{"compound": "tetragonal Pd2Si", "space_group": "P4/nmm", "system": "(100) slab, 5.6 Å slab", "experiment": "Pd2Si (P-62m): work function = 5.1 eV", "method": "LDA", "workfunction [eV]": 4.74}
{"compound": "rhombohedral CHfSZr", "space_group": "R3m", "system": "(11-20) slab, 5.0 Å slab", "method": "r2SCAN", "workfunction [eV]": 3.46}